Calculated properties

Task: estimate the r2SCAN with HSE06 band edges result for a niobium dopant on a boron site (NbB) in monoclinic Al7BN8 [Cm] (ordered alloy).
Answer: most positive stable charge 2 e

Task: estimate the hybrid DFT (HSE06) result for a copper interstitial defect (Cu_i) in cubic lanthana [Ia-3] (remark: a lower state may be missing; the carriers may be the host's own; a further charge may be stable; this method missed its lab check).
Answer: most positive stable charge 3 e